Calculated properties

| compound | system | method | remark | energy per atom relative to the bulk metal [eV] | binding energy per atom against free atoms (positive if bound) [eV] | energy to split into adsorbed clusters of 2 and 2 atoms [eV] |
|---|---|---|---|---|---|---|
| a 4-atom Re cluster on α-cristobalite SiO2(101) with 2.4 OSiMe3 and 2.4 OH per nm² | lowest form found, unreacted with the surface | PBEsol | the same calculation in r2SCAN+rVV10 missed its lab check; may include a change of the surface itself; an atom lies within the surface; a lower flat form between the capping groups may have been missed; rests on an intact structure that is metastable against reacting with the surface; a cluster changed between flat and heaped in this method; the flat form may be barely stable, or a saddle; the flat form isn't level | 4.35 | 4.44 | 6.00 |